Simulation summary

Co9SmSi4 (I4/mcm)
functional: r2SCAN
shear modulus: 77 GPa
Young's modulus: 205 GPa